Calculated properties

According to r2SCAN+SOC + Boltzmann transport with a constant mean free path, CsCl-type AgLi in Pm-3m (relaxed using the r2SCAN functional) (remark: the same calculation in r2SCAN missed its lab check) has a Hall carrier concentration nH at 295 K (from the magnitude of the mean RH) of 5.23 ×10²² cm⁻³ and a μ_Hall/ℓ (T = 295 K, MFP ℓ in nm) of 1.21 cm2/V·s. According to r2SCAN+rVV10, the reaction O-MoCl4* + NH3 → O-MoCl3(NH2)* + HCl (co-reactant's ligand exchange; following O-H* + MoCl5 → O-MoCl4* + HCl; the grafted Mo is bonded to one O of the surface) on α-cristobalite SiO2(101) with 4.9 single silanols per nm² (1.63 nm² cell) has a Bader charge of the reacting Mo atom at the transition state of 2.27 e, a Bader charge of the reacting Cl atom at the transition state of -0.34 e, a Bader charge of the reacting N atom at the transition state of -1.16 e and a Bader charge of the reacting H atom at the transition state of 0.34 e. According to transition-state theory with Eckart tunneling on ωB97M-V//ωB97X-D3(BJ), the gas-phase reaction HfCpCl3 + cyclo[OSiH2OSiH2OSiH2] → Hf(OSiH2OSiH2OSiH2(cyclo[CHCHCHCHCH]))Cl3 (second reactant: a molecular model of a siloxane ring of three Si; surface modeled: silica) (remark: not checked against measurements) has a log₁₀ reaction probability per collision (100 °C, high-pressure limit) of -32.4, a log₁₀ reaction probability per collision (200 °C, high-pressure limit) of -27.0, a log₁₀ reaction probability per collision (300 °C, high-pressure limit) of -23.4 and a log₁₀ reaction probability per collision (400 °C, high-pressure limit) of -20.8. According to DD-r2SCAN, the tellurium-fluorine pair (Te_Si–F_i) in Si (energetically preferred configuration in each charge state) has a (+1/0) thermodynamic transition level above the valence band edge of 1.07 eV, a pressure derivative of the (+1/0) level position above the valence-band maximum of -11 meV/GPa and a rate of change with pressure of EC − ET for the (+1/0) level of -6 meV/GPa. At the RPBE//rev-vdW-DF2 level, Al(CH3CH(CH2)CH3)Cl* → AlCl* + CH3CH(CH2)CH3* on the Al/Rh-terminated RhAl(110) surface shows an ETS − EIS, with the adsorbed reactant as initial state of 0.73 eV. According to r2SCAN, Ru2Si in Pnma (r2SCAN structure, axes b < a < c) has a ρλ along the a axis at constant λ of 15.8 ×10⁻¹⁶ Ω m², a resistivity–mean free path product for transport along b, constant-λ approximation of 9.16 ×10⁻¹⁶ Ω m², a (ρ₀λ)_c, constant mean free path of 14.3 ×10⁻¹⁶ Ω m² and a resistivity-mean free path product ρλ in the constant-λ approximation (from the orientationally averaged conductivity) of 12.4 ×10⁻¹⁶ Ω m². According to r2SCAN + one-dimensional multiphonon theory with HSE06 coupling, As on O's site in β-Ga2O3 in C2/m (on the O site with 4 Ga neighbours at a mean 2.01 Å, net spin 1 μB at charge +4 and 0 μB at charge +3) (remark: it has rearranged away from the named sites; one charge is never the lowest (negative U); an unsure charge correction; one vibration describes it poorly; other routes probably dominate; such values missed their lab check badly, and real capture can be far faster) has an electron-capture cross section of the +4 charge state at 300 K, direct multiphonon process of 2.7e-16 cm². At the rev-vdW-DF2 level, Ge in place of one Si atom in the top plane of the Si-terminated IrSi(011) surface (axes b < a < c) shows a z(Ge) − z(top atoms of clean surface) of 0.24 angstrom, a displacement Δr of Ge from its nominal lattice site of 0.24 angstrom, a nearest-neighbor Ge–Ir distance of 2.49 angstrom, a nearest-neighbor Ge–Si distance of 2.69 angstrom, a net Bader charge of Ge of 0.43 e and a max. host atom displacement of 0.08 angstrom. According to LAK with a full core hole on r2SCAN geometries, an O atom (of a hydroxyl; neighbours Zn at 2.00 Å (which has 4 O), Zn at 2.12 Å (5 O), Zn at 2.19 Å (5 O); H at 0.990 Å; 0.99 Å from the defect) at interstitial H (charge +1; as a hydroxyl; nearest metals Zn at 2.4 Å, Zn at 2.5 Å, Zn at 2.6 Å, Zn at 2.8 Å and Zn at 2.9 Å) in amorphous multicomponent oxide with In, Ga and Zn cations in a mole ratio of 1:3:6 (remark: such values missed their lab check; a learned potential made the glass; includes a lasting rearrangement of the glass) has an O K-edge XANES onset shift (same atom, with defect minus without) of 1.26 eV and a centre-of-gravity shift of the O K-edge absorption spectrum with respect to the same atom in the defect-free cell of 0.57 eV. At the ωB97X-D3(BJ) level, the bimolecular gas-phase addition step HCl + RuOF4 → Ru(OH)ClF4 (remark: spin-contaminated) shows a hydrogen–chlorine distance across the broken bond in the product of 2.61 angstrom, a MBO of the broken H–Cl bond in the product of 0.00, a length of the newly formed Ru–Cl bond in the product of 2.34 angstrom, a Mayer bond index for the Ru-Cl bond formed in the product of 0.74, a length of the newly formed H–O bond in the product of 0.98 angstrom and a Mayer bond index for the H-O bond formed in the product of 0.93. According to r2SCAN, substitutional strontium on the gallium site (SrGa) in GaN (q = -1) has a Sr off-site displacement Δr of 0.01 angstrom. According to ωB97M-V/SMD//B3LYP-D4, the aqueous cleavage of the Si-O bond of Si(CH3)3-OSiH3 (a cluster model of a low-k organosilicate) by acetic acid (3 additional explicit water molecules, 1 M etchant, associative mechanism) (remark: this method missed its lab check) has an Eel(reactant complex) − Eel(separated reactants) of -33.2 kJ/mol, an Eel(TS1, Si-O formation) − Eel(separated reactants) of 53.4 kJ/mol, an E_elec rel. to isolated reactants (INT, adduct) of 50.9 kJ/mol, a ΔE(TS2, Si–O cleavage + H transfer) vs. separated reactants of 49.7 kJ/mol and an Eel(product complex) − Eel(separated reactants) of -9.0 kJ/mol. According to r2SCAN, an O atom (bonded to 1 In, 2 Ga and 1 Zn; 3.71 Å from the defect) at interstitial H (charge -1; as H on metal; nearest metals Ga at 1.7 Å, In at 2.0 Å, In at 2.7 Å, Ga at 3.1 Å and Ga at 3.1 Å) in amorphous InGaZnO4 cooled from the melt at 270 K/ps (remark: not checked against measurements; a learned potential made the glass; usually not the lowest form at this charge; without the cell's charged background, about 0.2 eV higher per unit of positive charge; with the core hole its sign may differ) has an O 1s BE shift (initial state only) vs. mean O BE of the defect-free film of 0.34 eV and an initial-state O 1s core-level binding energy shift relative to the same atom in the defect-free structure of -0.36 eV. At the optB88-vdW on rev-vdW-DF2 geometries level, an ordered monolayer of the thiol C2H6S (R-SH → RS* + H*, R = ethyl, H* on a surface anion) on bare (-111) surface of the monoclinic polymorph of HfO2 (remark: not checked against measurements; a small difference, which magnifies errors; at one density or more, protons moved, so the layer isn't quite the equation's product) shows a differential reaction energy per molecule from 2.29 to 4.58 molecules/nm² (negative = favorable) of -1.1 eV. At the r2SCAN + T-matrix and Boltzmann transport level, Fe on In's site in bixbyite In2O3 in Ia-3 (S6-symmetric In site, charge +2, 3 unpaired electrons, no free-carrier scattering) (remark: this method missed its lab check on dopants that give free carriers; the defect's scattering is probably a little low; leaves out scattering by the defect's spin or reorientation; the change in the bonds probably reaches beyond the atoms calculated) shows a defect concentration for a 10% reduction in lattice thermal conductivity at 300 K of 9.3e+19 cm⁻³. At the transition-state theory on optB88-vdW//r2SCAN+rVV10 level, the reaction ethanedithiol → C2H5S2* + H* (by C-H scission; ethanedithiol = 1,2-ethanedithiol) on clean (0001) surface of ruthenium (lateral cell area 1.01 nm², under 10 Pa of gas) (remark: r2SCAN+rVV10 missed its lab check on sticking probabilities; with estimated vibrations) shows a log10 k_fwd (k_fwd in s⁻¹, adsorbed reactant) at 250 °C of 7.4. According to PBEsol, a single molybdenum adatom on W(110) whose surface layer is a quarter Ti (remark: not checked against measurements; the added element's arrangement is assumed) has an Ed (hopping, easiest direction) of 1.372 eV. At the PBE0-D3(BJ)//ωB97X-D3(BJ) level, the gas-phase dissociative ionization e⁻ + tmeda → CH3NCH2CH2N(CH3)2 + CH3⁺ + 2 e⁻ (parent molecule: tetramethylethylenediamine) shows a minimum energy thermochemically required for the reaction at 0 K of 13.12 eV. According to HSE06 on r2SCAN geometries, an O atom (bonded to 1 In, 1 Ga and 1 Zn; 2.83 Å from the defect) at an O vacancy holding one H (charge +1; as H on metal; the missing O was bonded to 1 In, 1 Ga and 2 Zn; nearest metals Zn at 1.9 Å, In at 2.0 Å, Ga at 2.9 Å, Zn at 3.5 Å and Zn at 3.6 Å) in amorphous multicomponent oxide with In, Ga and Zn cations in a mole ratio of 5:1:6 (remark: such values missed their lab check; a learned potential made the glass; includes a lasting rearrangement of the glass) has a ¹⁷O QCC (C_Q) of 3.43 MHz. At the r2SCAN with HSE06 band edges level, Zn on Pb's site in Pb2ZrTiO6 in R3m (on the 3a site with 9 O neighbours at a mean 2.77 Å) (remark: may be too deep; the carriers may be the host's own; a charge may not be stable) shows a ZPL (h⁺ capture at q = -2) of 3.00 eV, a Franck–Condon shift for hole capture at charge -2 of 1.27 eV, a mean energy of the phonons coupled to hole capture by a centre of charge -2 of 31 meV, a lower bound on the Huang–Rhys factor S for hole capture in charge state -2 of 41.6, a crossing-point barrier for nonradiative multiphonon hole capture by the center in charge state -2 of 0.59 eV and a photoluminescence linewidth at 300 K for recombination of a valence-band hole with the defect in charge state -2 of 0.64 eV. According to PBE0-D3(BJ)//ωB97X-D3(BJ), the gas-phase ion-pair formation e⁻ + WOS → WO⁺ + S⁻ + e⁻ (remark: not checked against measurements; a ground state's spin is unsure) has a minimum energy thermochemically required for the reaction at 0 K of 10.62 eV. At the ωB97M-V//ωB97X-D3(BJ) level, gaseous SnMe2F2 (name: difluorodimethyltin) shows an energy of the relaxed cation relative to the cation at the neutral geometry of -0.76 eV. According to HSE06 ΔSCF on r2SCAN geometries, an O atom (neighbours Zn at 1.88 Å (which has 4 O), Zn at 1.98 Å (4 O), Zn at 2.05 Å (4 O), In at 2.28 Å (6 O)) in amorphous In-Zn mixed oxide with a molar In-to-Zn ratio of 1:3 (no defects, quench #3) (remark: not checked against measurements; a learned potential made the glass) has an O 1s XPS binding energy shift vs. the mean over O atoms in the defect-free film of -0.22 eV. According to RPBE on rescaled r2SCAN geometries, a free-standing 1.84 nm thick (111) film of CoSi2 in Fm-3m (18 atomic layers, both faces Si-terminated and cut 0.77 Å above the next Co layer, with 8.2 F atoms/nm² adsorbed in an ordered layer on the top face) (remark: not checked against measurements; partly reconstructed from the ideal cut) has an E_ads per F atom (vs. ½ F2, negative = exothermic, ZPE excluded) of -3.84 eV.